First-principles data

With r²SCAN, we obtain for Ir₄Sn₄Sr₃ (space group I-43m) a formation energy from the elements of -0.58 eV/atom.
With r2SCAN+rVV10, we obtain for Br₃ClNb (space group C2/m) a formation energy from the elements of -1.19 eV/atom.
With r2SCAN+rVV10, we obtain for As₆Ga₂Sr₅ (space group Pbam) a formation energy from the elements of -1.14 eV/atom.
With r²SCAN, we obtain for CaRh₂Sb₂ (space group P4/nmm) a formation energy from the elements of -0.74 eV/atom.
With r²SCAN, we obtain for NaO₆Ra₂Re (space group Fm-3m) a formation energy from the elements of -2.50 eV/atom.
Calculations on Zr2PtN (space group Cmcm) with r²SCAN yield a formation energy from the elements of -1.46 eV/atom.
Calculations on CoNaO₃Rb (space group C2/c) with r2SCAN+U yield a formation energy from the elements of -1.39 eV/atom.
With r2SCAN+rVV10, we obtain for Mg(BF4)2 (space group C2/m) a formation energy from the elements of -3.25 eV/atom.